DFT results

low-density amorphous InGaZnO4 (5.53 g/cm³), O atom (neighbours Ga at 1.85 Å (which has 4 O), Zn at 1.87 Å (3 O), Ga at 2.13 Å (5 O), In at 2.28 Å (6 O)), undefected host, quenched structure no. 3, broadening width 1 eV, energies corrected to reproduce the experimental peak in ZnO by r2SCAN with a full core hole (remark: such values missed their lab check; a learned potential made the glass) → onset energy of the oxygen K-edge NEXAFS spectrum at the 0.25 Mb level 532.75 eV, centre of gravity of the oxygen K-edge X-ray absorption spectrum over 528–548 eV 538.81 eV, O K-edge XANES peak energy (peak 1 of 2) 534.5 eV, absorption peak position E_peak at the O K edge (peak 2 of 2) 538.8 eV